DFT results

- 5-atom Ta cluster on bare CoSi$_{2}$(111), ending in a Si-Co-Si trilayer, lowest flat-lying form: r2SCAN+rVV10 shortest Ta-Ta internuclear distance in the cluster 2.81 Å, shortest bond length to surface Si 2.46 Å, cluster charge by Bader (QTAIM) partitioning 3.88 e, m$_{s}$ of the cluster (Hirshfeld, net) 0.9 μB, adhesion energy of the cluster to the support, without cluster relaxation energy (positive = attractive) 26.33 eV